PBEsol on HSE06 geometries run on monoclinic hafnia [P2_1/c], Sn-on-Hf substitution adjacent to a Ba-on-Hf substitution (Sn_Hf–Ba_Hf), charge -1, spin 1/2, about C1 symmetry, nucleus: Hf with 7 O at 1.98 to 2.34 Å, 2.23 Å from the atom with the most spin (remark: the isotropic part lacks core polarization) finished: Hf-177 isotropic HFCC = -15.6 MHz, axial part (A∥ − A_iso)/2 of the ¹⁷⁷Hf hyperfine tensor = -0.43 MHz